Cd2HgZnS4 (P-4m2) was studied in r2SCAN meta-GGA, where its computed largest energy gap near the Fermi level equals 1.114 eV and its computed E_gap (HOMO-LUMO) equals 1.114 eV.
Within WC, a bromine-for-tellurium substitution (Br_{Te}) in tetragonal Co2AuTe4 (I41/amd, #141) (substitution level 1/16) is found to have a density of electronic states g(E) within roughly 0.4 eV on either side of the Fermi level of 0.516 states/eV per atom.
Within DFT (PBEsol), a neutral vacant niobium site (Va_{Nb}) in tetragonal HfTi5Nb2N8 (I4/mmm, #139) (simulation box of 32 atoms) is found to have a density of electronic states g(E) within roughly 0.4 eV on either side of the Fermi level of 0.405 states/eV per atom.
The (11-20) surface of rhombohedral MgSc4AgZn2 (R-3m, #166) (9.6 Å thin film) was studied in HSE06 hybrid DFT, where its density of electronic states g(E) within roughly 0.2 eV on either side of the Fermi level equals 0.732 states/eV per atom.